{"compound": "sample 15 of Si0.5Ge0.5 contacted by amorphous Ti0.50(Si,Ge)0.50 with the Si atom at site 1 of plane 1 (adjacent to 3 Ge and 1 Si) replaced by P", "method": "HSE06 (VASP, unrelaxed)", "segregation energy with respect to a bulk site [eV]": -0.75, "change in n-type Schottky barrier height [eV]": -0.660}
{"compound": "oxygen on a monolayer of Al on W(110)", "method": "r2SCAN (VASP, free layers: 2, k points: 12, layers: 4, spin orbit: False)", "adsorption energy E_ads of O at 1/4 monolayer [eV]": -4.76, "adsorption energy E_ads of the O added between 1/4 and 1/2 ML [eV]": -4.40}
{"compound": "amorphous Ti0.50Si0.50 contact on Si (wide sample 4) with Sb in place of the Si atom at site 22 in the film (adjacent to 8 Ti and 2 Si)", "method": "r²SCAN", "V_doped − V_undoped [Å^3]": 6.37, "residual ΔE after dopant removal [eV]": 0.0035, "unsigned residual change in volume following dopant removal [Å^3]": 0.037}
{"compound": "sample 4 of Si0.5Ge0.5 contacted by amorphous Ti0.33(Si,Ge)0.67 with the Si atom at site 1 of plane 2 (adjacent to 1 Ge and 3 Si) replaced by In", "method": "HSE06+SOC", "segregation energy with respect to a bulk site [eV]": -1.26, "change in n-type Schottky barrier height [eV]": 0.230}
{"compound": "a Σ5 twist (100) grain boundary in Cu with O for its tight atom", "method": "LDA (CP2K, on a learned potential's structure)", "specific grain boundary resistance [fΩ m²]": 0.478}
{"compound": "Al substituting for Ge in plane 1 at the interface of amorphous Ti0.50(Si,Ge)0.50 on Si0.5Ge0.5 (site 4, with 3 Ti, 2 Ge and 1 Si neighbors, sample 9)", "method": "HSE06 (VASP, unrelaxed, k points: 2)", "segregation energy with respect to a bulk site [eV]": -0.62, "change in n-type Schottky barrier height [eV]": 0.263}
{"compound": "Sn_Si at the a-Mo0.33Si0.67/Si contact (plane 4, site 1, 4 Si neighbours, sample 3)", "method": "a tunnelling model on HSE06+SOC", "log10(ρc [Ω·cm²])": -8.62}
{"compound": "AlF + ClH2Si–F insertion reaction", "method": "CCSD(T) at the basis limit", "prereactive complex binding energy [kJ/mol]": 14.91, "activation barrier for insertion [kJ/mol]": 86.68, "energy change of the reaction [kJ/mol]": -92.05}
{"compound": "O/Ir(111) after exposure to 1 L of O2 at 450 K", "method": "the mean of r2SCAN and BEEF-vdW", "E_ads of the last O atoms [eV]": -1.60, "integral adsorption energy per O atom [eV]": -1.62}
{"compound": "B for Si in the film (site 7, with 4 Ti, 2 Ge and 2 Si as neighbours) at a contact of amorphous Ti0.33(Si,Ge)0.67 on Si0.5Ge0.5, sample 4", "method": "HSE06+SOC", "segregation energy with respect to a bulk site [eV]": -0.68, "change in n-type Schottky barrier height [eV]": 0.001}
{"compound": "Ru(11-21) GB", "method": "r2SCAN (our DFT code, on a learned potential's structure, mesh ang: 45)", "grain boundary energy (GBE) [J/m2]": 1.02}
{"compound": "sample 12 of Si0.5Ge0.5 contacted by amorphous Ti0.50(Si,Ge)0.50 with the Si atom at site 2 of plane 3 (adjacent to 2 Ge and 2 Si) replaced by As", "method": "r²SCAN", "V_doped − V_undoped [Å^3]": 3.01, "residual ΔE after dopant removal [eV]": 0.0019, "unsigned residual change in volume following dopant removal [Å^3]": 0.23}
{"compound": "Rh Σ11(113) GB with B and H co-segregated to interstitial sites 1 and 2 respectively", "method": "r2SCAN (our DFT code, on a learned potential's structure)", "specific grain boundary resistance [fΩ m²]": 0.425}
{"compound": "Σ13(510) GB of Cu (structure II)", "method": "r2SCAN (CP2K, on a learned potential's structure, f shell: True, mesh ang: 28, transmission mesh ang: 130)", "specific grain boundary resistance [fΩ m²]": 0.148}
{"compound": "Sn for Si in plane 3 (site 1, with 3 Ge and 1 Si as neighbours) at a contact of amorphous Ti0.33(Si,Ge)0.67 on Si0.5Ge0.5, sample 4", "method": "HSE06+SOC", "segregation energy with respect to a bulk site [eV]": 0.03, "change in n-type Schottky barrier height [eV]": 0.013}
{"compound": "O/Rh(111) after exposure to 31.5 L of O2 at 450 K", "method": "kinetic Monte Carlo on r2SCAN (VASP)", "coverage of adsorbed oxygen [ML]": 0.39}